Simulation summary

A surface Pt atom (bonded to 9 Pt, and to O of the adsorbate; 0.1 Å above the adsorbate-free surface's top heavy atom) beside the adsorbed product of the step MoO2Cl2 → MoO2Cl* + Cl* on bare Pt(111) (coverage 0.94 per nm²) was studied in r²SCAN ΔSCF on r²SCAN+rVV10 geometries (remark: its lab check passed, but had no case like this; the program warned about the relaxation's electronic state; the product may have lower forms), where its EB(Pt 4f7/2) (EF = 0, calibrated to one experimental line) equals 71.29 eV, its Pt 4f7/2 binding energy shift relative to the substrate peak equals 0.23 eV, its Pt 4f7/2 initial-state shift vs. the substrate line equals 0.20 eV and its final-state relaxation term in BE(Pt 4f7/2) − BE(substrate Pt 4f7/2) equals 0.03 eV.